Simulation summary

When removal of one neutral chlorine atom from gaseous ZrCl4(C2H4)⁻ to leave ZrCl3(C2H4)⁻ is calculated with ωB97M-V//ωB97X-D3(BJ) (remark: not checked against measurements), the ΔE_diss(0 K) is 3.57 eV.

We ran ωB97M-V//ωB97X-D3(BJ) on the gas-phase dissociation AlMe(OMe)2⁺ → AlMe(OMe)⁺ + OCH3 (remark: not checked against measurements) and found that its ΔE_diss(0 K) is 1.72 eV.

We ran ωB97M-V//ωB97X-D3(BJ) on loss of F⁺ from gas-phase C5F12⁺ leaving neutral CF3CFCF2CF2CF3 (parent molecule: perfluoropentane) (remark: not checked against measurements) and found that its ΔE_diss(0 K) is 10.52 eV.

We ran ωB97M-V//ωB97X-D3(BJ) on the gas-phase dissociation CaBr⁺ → Ca⁺ + Br (remark: not checked against measurements) and found that its ΔE_diss(0 K) is 3.61 eV.